Calculated properties

## rhombohedral ordered AlP0.4As0.6 [R3m], (11-20)-oriented surface, 6.0 Å film
vdW-DF2 results
ionization potential: 5.44 eV

## monoclinic Al5GaSb6 [Cm], (010)-oriented surface, 19.8 Å film
DFT-r2SCAN results
average nearest-neighbor distance ⟨d_NN⟩: 2.664 Å
slab thickness between the outermost nuclei: 18.02 Å
minimum atomic pair distance r_min: 2.642 Å

## monoclinic Mg2Sn2SiGeO10 [Cm]
DFT-r2SCAN results
remark: doubtful: the cell and its end members may not have kept one structure
ΔE_mix vs. Amm2 MgSnGeO5 and Amm2 MgSnSiO5: 1.195 meV/atom

## monoclinic HfSnO4 [P21/m], (001)-oriented surface, 13.6 Å film
DFT (LDA) results
remark: doubtful: it includes the strain energy of another functional's geometry
surface energy: 1.49 J m⁻²

## cubic AlN [F-43m], (110)-oriented surface, 9.3 Å film
HSE06@PBE results
ionization potential: 6.64 eV
measured: AlN (P63mc): ionisation energy = 9.5 eV (air-exposed epitaxial film, unchanged after sputter and anneal, synchrotron ARUPS)

## tetragonal ordered Ge0.125Si0.875 [I-42m], neutral missing Si atom (site 3 of 3), 32-atom cell, Ge-rich
PET-OMAD-S (machine-learned potential) results
formation energy: 3.25 eV

## orthorhombic AlNbO4 [Pbcn]
DFT-r2SCAN results
mean atomic volume: 10.0 Å3/atom

## beta-Ge3N4 [P63/m], neutral Ge interstitial, 28-atom cell
DFT (LDA) results
remark: doubtful
M_tot per cell: 0.387 Bohr magnetons
largest local magnetic moment (spin contribution): 0.136 Bohr magnetons

## rhombohedral InGaAl2O6 [R3]
MACE-MPA-0 (machine-learned potential) results
isotropic aggregate V_S: 4.203 km/s
Debye temperature from elastic wave velocities: 647.8 K

## hexagonal Ti3Pb [P63/mmc], (0001)-oriented surface, 9.5 Å film
DFT-PBEsol results
surface energy: 1.56 J m⁻²

## orthorhombic W4CrN5 [Amm2]
DFT-PBEsol results
cell parameter a: 2.819 Å
unit-cell edge length b: 2.822 Å
unit-cell parameter c: 24.31 Å

## orthorhombic PtNiGeSi [Pmn21], (100)-oriented surface, 5.3 Å film
DFT-PBE results
density of electronic states g(E) within roughly 0.2 eV on either side of the Fermi level: 0.444 states/eV per atom